{"formula": "BaSrAu2Si4P6", "sg": "Pm", "xc": "optB88-vdW", "hole effective mass (harmonic mean over directions) [m_e]": 0.420}
{"formula": "strontium magnesium silicide (Sr7MgSi4)", "sg": "P-43m, #215", "xc": "LMBJ", "hole effective mass (harmonic mean over directions) [m_e]": 0.850}